Calculated properties

Task: estimate the HSE06 result for a neutral palladium-on-titanium antisite defect (PdTi) (6-fold site) in Ti10PdSb5 (space group C2) (simulation box of 32 atoms).
Answer: average DOS within approximately ±0.4 eV of the Fermi level 0.590 states/eV per atom

Q: What does r²SCAN give for V substituting for Ti in TiMnGa4 (space group P4/mmm) (1 in 4) (remark: doubtful: the cells may be in different spin or electronic states, so their differences needn't come from the stated change)?
A: The cell parameter a is 4.426 Å, the lattice constant c is 5.396 Å, the average distance from the impurity site to the 10 nearest atoms is 2.611 Å and the ΔV_atom/V_atom is 3.720 %.